Simulation summary

| Formula | Symmetry | Case | Method | Remark | Result |
|---|---|---|---|---|---|
| Zr2O3S | Pmm2 | -2% isotropic strain within the (001) plane | PBE | - | theoretical band gap 1.62 eV |
| SrHg2As2 | I4/mmm | - | PBEsol | - | theoretical band gap 0.00 eV |
| Nb3MoRu5Co3 | Pmm2 | +2% uniaxial strain along [001] | LDA | - | density of states within about 0.4 eV of the Fermi level 1.015 states/eV per atom; energy relative to the unstrained cell 2.920 meV/atom; uniaxial stress, positive in tension 4.113 GPa |
| KNaNiF4 | I4mm | - | PW91 | doubtful: it includes the strain energy of another functional's geometry | formation energy -2.55 eV/atom |
| tetragonal PbTiO3 | P4mm | uniaxial strain ∥ [001]: +3%, transverse dimensions constant | PBE | doubtful: it relaxed to a cell whose proportions differ from the given one's by over 8% | theoretical band gap 2.04 eV |
| 2H-CuInO2 | P63/mmc | -1.2% isotropic strain within the (0001) plane | GW (G0W0@PBE) | - | theoretical smallest direct gap 1.965 eV |
| wurtzite CuH | - | - | MACE-MPA-0 (machine-learned potential) | without LO-TO splitting | highest zone-center phonon 1119 cm-1 |
| Al2B2N3As | R3m | under 3 GPa | PBE+D3(BJ) | - | density of states within about 0.2 eV of the Fermi level 0.094 states/eV per atom |
| Al4SeS3 | P-3m1 | ordered P-3m1 structure with 17% unlike-atom pairs | PBE+D3(BJ) | - | formation energy -0.86 eV/atom |
| Li2GeS3 | Cc | +1.12% shear strain between [001] and [010] | HSE06@PBE | - | theoretical band gap 3.42 eV |
| GeSi3O8 | Cmmm | biaxially strained by +3% in the (001) plane, cell otherwise fixed | GLLB-SC | - | hole mass (harmonic mean over directions) 1.691 m_e |
| Ti2Cr2AlN3 | P63mc | -4.5% isotropic strain within the (0001) plane | PBE | doubtful: a reported test of magnetic order or of stability may not show what is said of it | spin polarisation near the Fermi level 32.39 %; largest spin moment on one atom 2.233 μB |
| MgZnAl4S8 | F-43m | constrained to the MgZnAl4Se8 lattice | PBEsol | without LO-TO splitting | highest zone-center phonon 354 cm-1 |
| NaPSeTe | P3m1 | on the lattice of NaAsSeTe | HSE06@PBE | - | theoretical band gap 0.35 eV |
| Si3CO8 | C2 | - | HSE03 | - | theoretical band gap 7.58 eV |
| SrRu2GeO6 | P4/mmm | under 2 GPa | revPBE | doubtful | density of states within about 0.2 eV of the Fermi level 0.472 states/eV per atom; largest spin moment on one atom 1.119 μB |